DFT results

Cleavage along a (100) plane doped with As at Mo sites in Mo (Im-3m, No. 229) (2.52 As atoms/nm² (1 per 4 primitive surface cells), charge-neutral supercell, cleaved between atomic layers 1.58 Å apart) was studied in DFT (r2SCAN) (remark: r2SCAN probably overstates the clean faces' magnetism), where its cohesive stress at a rigid separation of 0.25 Å equals 28.5 GPa, its cohesive stress at a rigid separation of 0.45 Å equals 36.4 GPa, its cohesive stress at a rigid separation of 0.58 Å equals 37.6 GPa, its cohesive stress at a rigid separation of 0.65 Å equals 37.3 GPa, its cohesive stress at a rigid separation of 0.9 Å equals 34.1 GPa and its cohesive stress at a rigid separation of 1.4 Å equals 23.8 GPa. Os migration by the vacancy mechanism in Hf (P63/mmc) (on Hf's site, paired with a vacancy of Hf) was studied in DFT (r2SCAN), where its magnetic moment of Os at the transition state equals 0 Bohr magnetons, its relaxation volume at the saddle point equals -15.1 Å3 and its shortest Os–Hf separation in the transition-state geometry equals 2.51 Å. The band of the Ga-O stretch of OH bonded to Ga and In (one mode per cell) at the reacting site after the step O-SiH2(NHtBu)* + H2O → O-SiH2(OH)* + tBuNH2 (earlier: SiH2(NHtBu)2 binds at O-H and loses NHtBu as tBuNH2) on amorphous InGaZnO4 with 6.9 OH/nm² (in-plane cell area of 1.2 nm²) was studied in r2SCAN+rVV10 (remark: not checked against measurements; one small patch, and a learned potential made the glass; the product may have lower forms), where its IR intensity per cell with the field normal to the surface equals 3.6 km/mol. An O atom (of a hydroxyl; neighbours Zn at 1.98 Å (which has 4 O), Zn at 2.15 Å (5 O), In at 2.33 Å (6 O); H at 0.983 Å; 0.98 Å from the defect) at interstitial H (charge +1; as a hydroxyl; nearest metals Zn at 2.4 Å, Zn at 2.4 Å, Zn at 2.5 Å, In at 2.8 Å and Ga at 2.8 Å) in amorphous InGaZnO_x (In/Ga/Zn molar ratio 1/3/6) was studied in r2SCAN ΔSCF (remark: a learned potential made the glass; includes a lasting rearrangement of the glass; without the cell's charged background, about 0.2 eV higher per unit of positive charge), where its EB(O 1s) − ⟨EB(O 1s, defect-free film)⟩ equals 1.33 eV. an additional S atom in a-TaN (in one cell, at the most stable site, with nearby atoms Ta 2.45, Ta 2.50, Ta 2.55, Ta 2.61, N 2.67, Ta 2.69, N 2.73, Ta 3.06 Å away) was studied in DFT (r2SCAN) (remark: a most stable site has a host atom moved to another place, and a lower one may have been missed; a learned potential made the glass), where its lowest of the three normal-mode frequencies of sulfur in a rigid host equals 236 1/cm, its S vibrational frequency (host atoms fixed, middle of three modes) equals 325 1/cm and its sulfur vibrational wavenumber in the fixed host (highest of three modes) equals 399 1/cm. Within HSE06 on r2SCAN geometries, an O atom (bonded to 2 In and 2 Zn at 1.99 to 2.18 Å) in amorphous In-Ga-Zn oxide (In:Ga:Zn = 3:1:1) (defect-free, quenched sample 6) (remark: such values missed their lab check; a learned potential made the glass) is found to have a C_Q (e²qQ/h) of ¹⁷O of -2.10 MHz. Within optB88-vdW//rev-vdW-DF2, the reaction IrCp(CO)2* → IrCp(CO)* + CO* on Ir(111) precovered with 5.6 CO per nm² (in-plane cell area 1.61 nm²) (remark: the same calculation in rev-vdW-DF2 missed its lab check on clean surfaces' barriers; it binds differently on the clean surface) is found to have a transition-state destabilisation relative to the clean surface, both energies referenced to the gas (positive = less stable) of 0.96 eV. Within DD-PBE0 on HSE06 geometries, the In–Te complex (InSi–TeSi) in diamond cubic Si (charge 0, spin 1/2, about C3v symmetry, nucleus: Si with 4 Si at 2.36 Å, 4.48 Å from the atom with the most spin, mean of 3 alike) (remark: the cell is far too small for this state; the isotropic part lacks core polarization) is found to have a ²⁹Si Fermi contact term of -21.9 MHz and a b(²⁹Si) (A∥ = a + 2b) of 0.04 MHz. The reaction Zn* + 2 F* + H2O(g) → Zn vacancy + ZnF(OH)(g) + HF(g) at a top Zn atom (originally bonded to 5 F) on ZnF2 (110) (surface area of 1.65 nm² per cell) was studied in HSE06-D3(BJ)//r2SCAN+rVV10 (remark: r2SCAN+rVV10 missed its lab check on which materials etch), where its overall energy of reaction per atom etched equals 3.87 eV. Within r2SCAN+rVV10, the reaction Si-C + H2 → Si-H + H-C of one molecule with one Si-C bond in a-SiCN:H (21 at.% H, Si46N32C26H28) (one typical bond, r = 1.9 Å, θ(Si–C–X) = 87°/123°/136°, nearest neighbors of attacked Si: 3 N and 1 C, of leaving C: 1 H and 3 Si) (remark: barely checked against measurements; the glass is a bond-switching model; other bonds change too; this glass's gap and easiest reactions may be those of defects; probably about 0.2 eV too low, to judge by coupled cluster on molecules) is found to have a TS energy (relative to the isolated molecule and bare glass) of 2.95 eV and an energy barrier relative to the most stable pre-reaction complex at the bond of 2.81 eV. Within rev-vdW-DF2, Cl-precovered Rh(211) (5.6 Cl per nm²) with adsorbed Al(CH3)3 (in-plane cell area 1.07 nm²) (remark: a bond is so stretched that an adsorbate may be little more than its pieces; an adsorbed state may be short-lived; it may split as it lands) is found to have a shortest Al–Rh bond length between adsorbate and surface of 2.51 Å, a shortest C–Rh bond length between adsorbate and surface of 2.13 Å and a r(Al–C) within the adsorbate of 2.02 Å. an extra La atom in amorphous TiSi (relaxed from the largest voids, mean over sites) was studied in DFT (r2SCAN) (remark: this method missed its lab check; a learned potential made the glass; some hops end in hardly any well; single hops understate the barrier to diffusion), where its minimum single-hop barrier equals 2.17 eV and its E_sol at the saddle point of the easiest hop, referenced to bulk La equals 3.14 eV.